First-principles data

Ag2InAl [Pmm2]; r2SCAN meta-GGA; ΔE$_f$: 0.0 eV atom⁻¹